Calculated properties

Formula & Space group & Theory & Remark & Result \\
\hline
Cr8Co & I4/mmm & MEAM (force field) & - & elastic stiffness coefficient c$_{44}$ 106.9 GPa; ν (Hill average) 0.266; polycrystalline longitudinal sound velocity 6.610 km/s; transverse elastic wave velocity in the polycrystal 3.730 km/s; Debye temperature from elastic constants 543.5 K \\
CoIr$_{12}$Ni$_2$ & #87 & PET-OMat-S (machine-learned potential) & - & elastic stiffness coefficient c$_{44}$ 202.5 GPa; Γ-point frequency of the computational cell's topmost phonon branch 213.0 cm-1; ΔE$_{mix}$ vs. I4/m Ir$_4$Ni and I4/m Ir$_4$Co -0.844 meV per atom; ν (Hill average) 0.261; polycrystalline longitudinal sound velocity 5.147 km/s; transverse elastic wave velocity in the polycrystal 2.926 km/s \\
CsLiHgSe2 & I-4m2 & PET-OMAD-S (machine-learned potential) & - & elastic stiffness coefficient c$_{44}$ 12.45 GPa; ν (Hill average) 0.259; polycrystalline longitudinal sound velocity 2.616 km/s; transverse elastic wave velocity in the polycrystal 1.492 km/s; Debye temperature from elastic constants 163.9 K \\
O$_6$Ta$_2$V & #162 & PET-OMat-S (machine-learned potential) & - & elastic stiffness coefficient c$_{44}$ 59.73 GPa; ν (Hill average) 0.263; polycrystalline longitudinal sound velocity 5.267 km/s; transverse elastic wave velocity in the polycrystal 2.985 km/s; Debye temperature from elastic constants 427.8 K \\
HgP$_2$ & #194 & MACE-MPA-0 (machine-learned potential) & - & elastic stiffness coefficient c$_{44}$ 5.35 GPa; ν (Hill average) 0.244 \\
Co$_4$Sn$_6$Y & #121 & PET-OMat-S (machine-learned potential) & - & elastic stiffness coefficient c$_{44}$ 51.36 GPa; ν (Hill average) 0.281; polycrystalline longitudinal sound velocity 4.574 km/s; transverse elastic wave velocity in the polycrystal 2.524 km/s; Debye temperature from elastic constants 312.5 K \\
AlCoTa$_4$ & #124 & MACE-MPA-0 (machine-learned potential) & - & elastic stiffness coefficient c$_{44}$ 82.03 GPa; ν (Hill average) 0.335; polycrystalline longitudinal sound velocity 4.921 km/s; transverse elastic wave velocity in the polycrystal 2.453 km/s; Debye temperature from elastic constants 320.6 K \\
LaMgSn & #139 & PET-OMat-S (machine-learned potential) & - & elastic stiffness coefficient c$_{44}$ 26.27 GPa; ν (Hill average) 0.231; polycrystalline longitudinal sound velocity 4.161 km/s; transverse elastic wave velocity in the polycrystal 2.462 km/s; Debye temperature from elastic constants 264.1 K \\
InSe$_3$Y & #161 & PET-MAD-S 1.6+D3(BJ) (machine-learned potential) & - & elastic stiffness coefficient c$_{44}$ 14.53 GPa; ν (Hill average) 0.380; polycrystalline longitudinal sound velocity 3.988 km/s; transverse elastic wave velocity in the polycrystal 1.752 km/s; Debye temperature from elastic constants 196.2 K \\
GeNTi$_2$ & #194 & PET-MAD-S 1.6 (machine-learned potential) & - & elastic stiffness coefficient c$_{44}$ 127.9 GPa; ν (Hill average) 0.258 \\
GaIn$_2$Se$_2$Te & #156 & PET-OMat-S+D3(BJ) (machine-learned potential) & - & elastic stiffness coefficient c$_{44}$ 10.04 GPa; ν (Hill average) 0.272 \\
C$_4$HfSi$_2$Ta & #156 & PET-OMat-S (machine-learned potential) & - & elastic stiffness coefficient c$_{44}$ 31.37 GPa; ν (Hill average) 0.335; polycrystalline longitudinal sound velocity 5.958 km/s; transverse elastic wave velocity in the polycrystal 2.966 km/s; Debye temperature from elastic constants 423.5 K \\
Mg$_5$NiPd$_4$ & #123 & MACE-MPA-0 (machine-learned potential) & doubtful: it relaxed to a cell whose proportions differ from the given one's by over 8% & elastic stiffness coefficient c$_{44}$ 57.47 GPa; ν (Hill average) 0.322; polycrystalline longitudinal sound velocity 4.577 km/s; transverse elastic wave velocity in the polycrystal 2.346 km/s; Debye temperature from elastic constants 312.5 K \\
VCu2 & I4/mmm & PET-OMat-S (machine-learned potential) & - & elastic stiffness coefficient c$_{44}$ 97.13 GPa; ν (Hill average) 0.360; polycrystalline longitudinal sound velocity 5.228 km/s; transverse elastic wave velocity in the polycrystal 2.447 km/s; Debye temperature from elastic constants 355.1 K \\
CrRh$_2$ & #139 & PET-OMat-S (machine-learned potential) & - & elastic stiffness coefficient c$_{44}$ 152.2 GPa; ν (Hill average) 0.258; polycrystalline longitudinal sound velocity 6.104 km/s; transverse elastic wave velocity in the polycrystal 3.485 km/s; Debye temperature from elastic constants 487.0 K \\
CuIr$_2$Nb & #139 & PET-OMat-S (machine-learned potential) & - & elastic stiffness coefficient c$_{44}$ 123.1 GPa; ν (Hill average) 0.323 \\
MnCo5 & P4/mmm & MEAM (force field) & - & elastic stiffness coefficient c$_{44}$ 93.14 GPa; ν (Hill average) 0.321; polycrystalline longitudinal sound velocity 5.790 km/s; transverse elastic wave velocity in the polycrystal 2.971 km/s; Debye temperature from elastic constants 443.1 K \\
Al2SiS & I-42d & PET-OMat-S (machine-learned potential) & - & elastic stiffness coefficient c$_{44}$ 44.92 GPa; ν (Hill average) 0.268; polycrystalline longitudinal sound velocity 7.226 km/s; transverse elastic wave velocity in the polycrystal 4.071 km/s; Debye temperature from elastic constants 480.9 K \\
CGeSi$_5$Sn & #82 & PET-MAD-S 1.6 (machine-learned potential) & - & elastic stiffness coefficient c$_{44}$ 80.06 GPa; Γ-point frequency of the computational cell's topmost phonon branch 688.2 cm-1; ΔE$_{mix}$ vs. I$\bar{4}$ Ge$_2$Si$_5$C and I$\bar{4}$ Sn$_2$Si$_5$C -10.48 meV per atom; ν (Hill average) 0.221; polycrystalline longitudinal sound velocity 6.840 km/s; transverse elastic wave velocity in the polycrystal 4.091 km/s \\
AuNa$_2$Rb$_3$Sb$_2$ & #166 & PET-MAD-S 1.6 (machine-learned potential) & - & elastic stiffness coefficient c$_{44}$ 6.84 GPa; ν (Hill average) 0.287; polycrystalline longitudinal sound velocity 2.650 km/s; transverse elastic wave velocity in the polycrystal 1.448 km/s; Debye temperature from elastic constants 148.4 K \\
ordered LaP$_{0.5}$As$_{0.5}$ & #166 & PET-OMat-S (machine-learned potential) & - & elastic stiffness coefficient c$_{44}$ 50.51 GPa; ν (Hill average) 0.262; polycrystalline longitudinal sound velocity 4.610 km/s; transverse elastic wave velocity in the polycrystal 2.618 km/s; Debye temperature from elastic constants 283.1 K \\
C$_7$Ta$_5$Ti$_2$ & #166 & PET-OMat-S (machine-learned potential) & - & elastic stiffness coefficient c$_{44}$ 206.6 GPa; ν (Hill average) 0.247 \\
AuCuPd$_4$ & #123 & PET-OMat-S (machine-learned potential) & - & elastic stiffness coefficient c$_{44}$ 67.15 GPa; ν (Hill average) 0.388; polycrystalline longitudinal sound velocity 4.038 km/s; transverse elastic wave velocity in the polycrystal 1.726 km/s; Debye temperature from elastic constants 234.7 K \\
AsS$_3$Sc$_4$ & #139 & PET-OMAD-S (machine-learned potential) & - & elastic stiffness coefficient c$_{44}$ 35.91 GPa; ν (Hill average) 0.264; polycrystalline longitudinal sound velocity 6.622 km/s; transverse elastic wave velocity in the polycrystal 3.750 km/s; Debye temperature from elastic constants 475.8 K \\